Simulation summary

With r2SCAN+rVV10, we obtain for CaAs2O6 (space group P-31m) a density of 4.64 g/cm^3, a signed distance to the hull of all other phases (positive above) of -84 meV per atom and a cohesive energy Ec of 4.82 eV/atom.

With r²SCAN, we obtain for Rh2HfSn (space group Fm-3m) a density of 12.43 g/cm^3, a signed distance to the hull of all other phases (positive above) of 39 meV per atom, a cohesive energy Ec of 5.93 eV/atom and a density of states at the Fermi energy of 0.75 per eV per atom.

With r2SCAN+rVV10, we obtain for ScPS4 (scandium thiophosphate) (space group No. 2) a density of 2.57 g/cm^3, a signed distance to the hull of all other phases (positive above) of -49 meV per atom and a cohesive energy Ec of 4.44 eV/atom.

With r2SCAN+rVV10, we obtain for LiMgCl3 (space group C2/m) a density of 2.18 g/cm^3, a signed distance to the hull of all other phases (positive above) of 20 meV per atom and a cohesive energy Ec of 3.64 eV/atom.

Calculations on TlOCl (thallium(III) oxychloride) (space group No. 39) with r2SCAN+rVV10 yield a density of 6.24 g/cm^3, a signed distance to the hull of all other phases (positive above) of 86 meV per atom and a cohesive energy Ec of 2.97 eV/atom.

Calculations on ordered AlAs0.8P0.2 (space group No. 36) with r²SCAN yield a density of 3.45 g/cm^3, a signed distance to the hull of all other phases (positive above) of 8 meV per atom and a cohesive energy Ec of 3.92 eV/atom.

With r²SCAN, we obtain for NaLaO2 (sodium lanthanum oxide) (space group No. 166) a density of 5.02 g/cm^3 and a cohesive energy Ec of 5.51 eV/atom.

With r²SCAN, we obtain for the thorium phosphide ThP2 (space group No. 11) a density of 7.29 g/cm^3, a signed distance to the hull of all other phases (positive above) of 36 meV per atom, a cohesive energy Ec of 5.47 eV/atom and a density of states at the Fermi energy of 0.19 per eV per atom.

With r2SCAN+rVV10, we obtain for the Cs-Pt-Pb compound CsPt2Pb (space group No. 194) a density of 9.89 g/cm^3, a cohesive energy Ec of 4.16 eV/atom and a density of states at the Fermi energy of 0.32 per eV per atom.

Calculations on SrCaSiSe2S2 (space group No. 62) with r²SCAN yield a density of 3.15 g/cm^3 and a cohesive energy Ec of 4.46 eV/atom.

With r²SCAN, we obtain for the lead tin telluride Pb5Sn4Te10 (space group No. 166) a density of 7.21 g/cm^3, a cohesive energy Ec of 2.98 eV/atom and a density of states at the Fermi energy of 0.508 per eV per atom.

Calculations on LaRh (space group Cmcm) with r²SCAN yield a density of 8.50 g/cm^3, a cohesive energy Ec of 5.45 eV/atom and a density of states at the Fermi energy of 0.342 per eV per atom.

With r2SCAN+rVV10, we obtain for the thallium lead fluoride TlPb2F7 (space group No. 12) a density of 8.03 g/cm^3, a signed distance to the hull of all other phases (positive above) of 23 meV per atom and a cohesive energy Ec of 3.83 eV/atom.

With r²SCAN, we obtain for the rubidium sodium molybdenum oxide RbNaMoO4 (space group No. 82) a density of 3.18 g/cm^3 and a cohesive energy Ec of 4.90 eV/atom.

With r²SCAN, we obtain for the terbium niobium carbide TbNbC2 (space group No. 166) a density of 8.57 g/cm^3, a signed distance to the hull of all other phases (positive above) of 26 meV per atom and a density of states at the Fermi energy of 0.16 per eV per atom.

With r2SCAN+rVV10, we obtain for Tl2OBr2Cl2 (space group No. 139) a density of 5.65 g/cm^3 and a cohesive energy Ec of 2.44 eV/atom.

Calculations on ThRhC2 (space group Amm2) with r²SCAN yield a density of 10.25 g/cm^3, a signed distance to the hull of all other phases (positive above) of 120 meV per atom, a cohesive energy Ec of 7.03 eV/atom and a density of states at the Fermi energy of 0.44 per eV per atom.

With r2SCAN+rVV10, we obtain for InBF4 (indium(I) tetrafluoroborate) (space group No. 62) a density of 3.78 g/cm^3 and a cohesive energy Ec of 4.82 eV/atom.

Calculations on δ-MoN (space group P63mc) with r²SCAN yield a density of 9.09 g/cm^3, a cohesive energy Ec of 5.72 eV/atom and a density of states at the Fermi energy of 0.34 per eV per atom. When MoN (hexagonal) is measured, the density is 9.18 g/cm³ (theoretical (full) density).

With r2SCAN+rVV10, we obtain for LaPt3S4 (space group Pmmm) a density of 9.20 g/cm^3, a signed distance to the hull of all other phases (positive above) of 154 meV per atom, a cohesive energy Ec of 5.33 eV/atom and a density of states at the Fermi energy of 0.61 per eV per atom.

Calculations on V3GaB5 (space group P-3m1) with r²SCAN yield a density of 5.61 g/cm^3, a signed distance to the hull of all other phases (positive above) of 42 meV per atom, a cohesive energy Ec of 6.00 eV/atom and a density of states at the Fermi energy of 0.41 per eV per atom.

Calculations on NaYPo2 (space group I41/amd) with r2SCAN+rVV10 yield a density of 6.69 g/cm^3, a signed distance to the hull of all other phases (positive above) of 45 meV per atom and a cohesive energy Ec of 3.84 eV/atom.

With r²SCAN, we obtain for Er4Cu(PO3)(C2O4)2(HPO3)3·8H2O (space group No. 1) a density of 3.76 g/cm^3 and a signed distance to the hull of all other phases (positive above) of 136 meV per atom.

Calculations on GaAlS3 (space group P-3m1) with r2SCAN+D4 yield a density of 3.16 g/cm^3 and a signed distance to the hull of all other phases (positive above) of 95 meV per atom.

Calculations on MgInAlO4 (space group C2/m) with r²SCAN yield a density of 4.92 g/cm^3, a signed distance to the hull of all other phases (positive above) of 27 meV per atom and a cohesive energy Ec of 5.41 eV/atom.

With r²SCAN, we obtain for Si2(CN2)N2 (space group Aea2) a density of 2.24 g/cm^3 and a signed distance to the hull of all other phases (positive above) of 84 meV per atom.

Calculations on the Mg-Hf-Pd compound Mg2Hf3Pd2 (space group No. 139) with r²SCAN yield a density of 9.94 g/cm^3, a signed distance to the hull of all other phases (positive above) of 25 meV per atom, a cohesive energy Ec of 4.82 eV/atom and a density of states at the Fermi energy of 0.73 per eV per atom.

Calculations on the mercury zinc fluoride HgZn2F6 (space group No. 60) with r2SCAN+rVV10 yield a density of 6.69 g/cm^3, a signed distance to the hull of all other phases (positive above) of 15 meV per atom and a cohesive energy Ec of 3.30 eV/atom.

Calculations on the aluminum titanium nitride Al2Ti5N3 (space group No. 166) with r²SCAN yield a density of 4.51 g/cm^3, a signed distance to the hull of all other phases (positive above) of 9 meV per atom, a cohesive energy Ec of 5.92 eV/atom and a density of states at the Fermi energy of 0.53 per eV per atom.

Calculations on BaLa3Ga5Al (space group Amm2) with r²SCAN yield a density of 5.62 g/cm^3, a signed distance to the hull of all other phases (positive above) of 54 meV per atom, a cohesive energy Ec of 3.81 eV/atom and a density of states at the Fermi energy of 0.52 per eV per atom.

With r²SCAN, we obtain for MnP-type nickel monogermanide a density of 8.21 g/cm^3, a cohesive energy Ec of 4.53 eV/atom and a density of states at the Fermi energy of 0.284 per eV per atom.

With r2SCAN+U, we obtain for CsMnO4 (caesium permanganate) (space group No. 216) a density of 3.37 g/cm^3 and a signed distance to the hull of all other phases (positive above) of 94 meV per atom. In experiments on CsMnO4 (orthorhombic, Pnma), the density is 3.597 g/cm³.